First-principles data

According to r2SCAN+rVV10//rev-vdW-DF2, the reaction H2O* → OH* + H* on Ru(0001) precovered with 1.3 DMPD per nm² (1.59 nm² cell, dmpd: 2,4-dimethylpentadienyl) (remark: the same calculation in rev-vdW-DF2 missed its lab check on clean surfaces' barriers; the clean surface's cell may differ in width) has a ΔE_a,app (covered − clean), with gas-phase reference states of -0.10 eV.
According to optB88-vdW//rev-vdW-DF2, the reaction Al(CH3)3* → Al(CH3)2* + CH3* on Al-terminated RuAl(100) precovered with 2.5 (EtCp) per nm² (lateral cell area: 1.61 nm²) (remark: the same calculation in rev-vdW-DF2 missed its lab check on clean surfaces' barriers; the barrier may be far too high, as the path may not begin at the reactant's lowest pose; the saddle has no imaginary mode on a rigid slab; the layer rearranges into a higher form than its reference, and a lower one may exist; the search may have missed a lower arrangement of the layer; it binds differently on the clean surface; the clean surface's cell may differ in width) has a ΔE_a,app (covered − clean), with gas-phase reference states of 0.64 eV.
According to rev-vdW-DF2, the step SiH4* + Cl* -> SiH3* + HCl* on Si-terminated tetragonal WSi2(112) at 8.0 Cl per nm² precoverage (lateral cell area: 1.24 nm²) (remark: this method missed its lab check on clean surfaces' barriers; the layer has a lower arrangement that the search missed; the barrier may be too high, as the path starts above the reactants' lowest state; the surface itself rearranges; the layer rearranges into a higher form than its reference, and a lower one may exist; may include a further rebuilding of the surface) has a ΔE_a,app (covered − clean), with gas-phase reference states of 1.34 eV.
According to rev-vdW-DF2, MoF6(a) → MoF5(a) + F(a) on Si-terminated Mo3Si(110) predosed to a coverage of 14.8 H atoms/nm² (lateral cell area: 1.35 nm²) (remark: this method missed its lab check on clean surfaces' barriers; it binds differently on the clean surface) has a ΔE_a,app (covered − clean), with gas-phase reference states of -0.08 eV.
According to r2SCAN+rVV10//rev-vdW-DF2, the reaction chd* → cyclo[CH2CHCHCHCHCH]* + H* on Ir(111) precovered with 1.9 hfac per nm² (1.61 nm² cell, chd: 1,3-cyclohexadiene, hfac: hexafluoroacetylacetonate) (remark: the same calculation in rev-vdW-DF2 missed its lab check on clean surfaces' barriers; the clean surface's cell may differ in width) has a ΔE_a,app (covered − clean), with gas-phase reference states of -0.02 eV.
At the rev-vdW-DF2 level, the reaction Al(C2H5)3* → Al(C2H5)2* + C2H5* on Al-terminated θ-CuAl2(001) precovered with 1.1 hfac per nm² (1.83 nm² cell, hfac: hexafluoroacetylacetonate) (remark: this method missed its lab check on clean surfaces' barriers; the surface itself rearranges; the clean surface's cell may differ in width) shows a ΔE_a,app (covered − clean), with gas-phase reference states of -0.11 eV.
According to optB88-vdW//rev-vdW-DF2, cleavage of Al(CH3)2Cl* into Al(CH3)2* + Cl* on an Al3Ta(110) slab terminated by Al and pre-covered by 3.6 N(CH3)2 per nm² (lateral cell area: 1.4 nm²) (remark: the same calculation in rev-vdW-DF2 missed its lab check on clean surfaces' barriers; the layer rearranges into a higher form than its reference, and a lower one may exist; the clean surface's value is doubtful) has a ΔE_a,app (covered − clean), with gas-phase reference states of 0.70 eV.
According to optB88-vdW//rev-vdW-DF2, the elementary step SiH4* → SiH3* + H* on the Cl-precovered (8.8 per nm²) Si-terminated RhSi(011) surface of MnP type, axes b < a < c (lateral cell area: 1.58 nm²) (remark: the same calculation in rev-vdW-DF2 missed its lab check on clean surfaces' barriers; the saddle is mainly another motion than the bond's breaking; it binds differently on the clean surface) has a ΔE_a,app (covered − clean), with gas-phase reference states of 0.46 eV.
At the rev-vdW-DF2 level, SiH2I2* dissociation to SiHI2* + H* on the Ru/Si termination of CsCl-type RuSi(110), Si-precovered at 14.4 nm⁻² (lateral cell area: 0.97 nm²) (remark: this method missed its lab check on clean surfaces' barriers; the surface itself rearranges; it binds differently on the clean surface; the clean surface's value is doubtful) shows a ΔE_a,app (covered − clean), with gas-phase reference states of 1.62 eV.
According to RPBE//rev-vdW-DF2, *CH3OH → *CH3O + *H on C6H6*-precovered Mo(321), 1.2 C6H6* nm⁻² (lateral cell area: 1.67 nm²) (remark: the clean surface's cell may differ in width) has a ΔE_a,app (covered − clean), with gas-phase reference states of 0.14 eV.
At the rev-vdW-DF2 level, the dissociative step O2* → 2 O* on the Rh(111) slab precovered to 2.5 Me-amd nm⁻² (1.57 nm² cell, Me-amd: N,N'-dimethylacetamidinate) (remark: this method missed its lab check on clean surfaces' barriers; the clean surface's value is doubtful; the clean surface's cell may differ in width) shows a ΔE_a,app (covered − clean), with gas-phase reference states of -0.32 eV.
According to optB88-vdW//rev-vdW-DF2, the surface step MoI4* + Si* → MoI3* + SiI* on the Si-terminated tetragonal MoSi2(112) surface carrying 16.9 preadsorbed Si per nm² (lateral cell area: 1.24 nm²) (remark: the same calculation in rev-vdW-DF2 missed its lab check on clean surfaces' barriers; the layer has a lower arrangement that the search missed; the barrier may be too high, as the path starts above the reactants' lowest state; the surface itself rearranges; the layer rearranges into a lower form than its reference; the clean surface's value is doubtful) has a ΔE_a,app (covered − clean), with gas-phase reference states of 0.21 eV.
According to optB88-vdW//rev-vdW-DF2, the reaction ScCp2Cl* → Sc(cyclo[CCHCHCHCH])CpCl* + H* on Al/Sc-terminated Al3Sc(111) precovered with 3.4 CH3CH(CH2)CH3 per nm² (lateral cell area: 2.03 nm²) (remark: the same calculation in rev-vdW-DF2 missed its lab check on clean surfaces' barriers; it binds differently on the clean surface) has a ΔE_a,app (covered − clean), with gas-phase reference states of 1.70 eV.
According to RPBE//rev-vdW-DF2, the reaction Al(CH3)3* → Al(CH3)2* + CH3* on Al/Ni-terminated NiAl(110) precovered with 3.0 (EtCp) per nm² (lateral cell area: 1.64 nm²) (remark: the saddle has no imaginary mode on a rigid slab; the layer rearranges into a higher form than its reference, and a lower one may exist; it binds differently on the clean surface; the clean surface's cell may differ in width) has a ΔE_a,app (covered − clean), with gas-phase reference states of 0.55 eV.
At the rev-vdW-DF2 level, the elementary step NbCl5* → NbCl4* + Cl* on the Cl-precovered (7.8 per nm²) Si-terminated NbSi2(10-12) surface (lateral cell area: 1.53 nm²) (remark: this method missed its lab check on clean surfaces' barriers; the layer has a lower arrangement that the search missed; the saddle has no imaginary mode on a rigid slab; the surface itself rearranges; the layer rearranges into a higher form than its reference, and a lower one may exist; it binds differently on the clean surface) shows a ΔE_a,app (covered − clean), with gas-phase reference states of 4.12 eV.
According to r2SCAN+rVV10//rev-vdW-DF2, the reaction Ni(tmeda)Cl2* → Ni(CH3N(CH2)CH2CH2N(CH3)CH3)Cl2* + H* on Ni/Si-terminated NiSi(111) precovered with 7.8 Ni per nm² (1.54 nm² cell, tmeda: tetramethylethylenediamine) (remark: the same calculation in rev-vdW-DF2 missed its lab check on clean surfaces' barriers; may be bound too weakly, as this method favours another spin; the clean surface's value is doubtful; it binds differently on the clean surface) has a ΔE_a,app (covered − clean), with gas-phase reference states of -1.24 eV.